DFT-r2SCAN gives Cu5Sn (C2) an elastic constant C46 of -3.5 GPa. DFT-r2SCAN predicts that Al2Ag4Y (I4/mmm, no. 139) has an elastic constant C11 of 154 GPa, an elastic constant C12 of 96.0 GPa, an elastic constant C13 of 54.3 GPa, an elastic constant C33 of 202 GPa, an elastic constant C44 of 31.3 GPa and an elastic constant C66 of 30.3 GPa. DFT-r2SCAN gives GaCuAgF6 (C2/c, no. 15) an elastic constant C11 of 95.3 GPa, an elastic constant C12 of 59.8 GPa, an elastic constant C13 of 34.6 GPa, an elastic constant C22 of 115 GPa, an elastic constant C23 of 40.6 GPa and an elastic constant C33 of 47.0 GPa. DFT-r2SCAN gives Y5S6 (C2/m, no. 12) an elastic constant C11 of 142 GPa, an elastic constant C12 of 37.7 GPa, an elastic constant C13 of 54.4 GPa, an elastic constant C22 of 143 GPa, an elastic constant C23 of 54.7 GPa and an elastic constant C33 of 125 GPa. r²SCAN+U gives CaCoP2O8 (C2/m, no. 12) an elastic constant C46 of 11.8 GPa. DFT-r2SCAN gives SnPd2Tb2 (P4/mbm, no. 127) an elastic constant C11 of 144 GPa, an elastic constant C12 of 70.2 GPa, an elastic constant C13 of 81.7 GPa, an elastic constant C33 of 121 GPa, an elastic constant C44 of 37.7 GPa and an elastic constant C66 of 38.3 GPa. DFT-r2SCAN predicts that InAu2Zr3 (P4/mmm, no. 123) has an elastic constant C11 of 128 GPa, an elastic constant C12 of 94.4 GPa, an elastic constant C13 of 105 GPa, an elastic constant C33 of 181 GPa, an elastic constant C44 of 73.0 GPa and an elastic constant C66 of 39.0 GPa. DFT-r2SCAN gives AuPd2ZnO6 (Cmmm, no. 65) an elastic constant C11 of 301 GPa, an elastic constant C12 of 139 GPa, an elastic constant C13 of 134 GPa, an elastic constant C22 of 326 GPa, an elastic constant C23 of 139 GPa and an elastic constant C33 of 286 GPa.